crystal, space group, method, D_calc [g/cm3], decomposition energy ΔEd (compound minus competing phases) [meV/atom]
CaCo4O5, Pna21, r2SCAN+U, 4.62, 47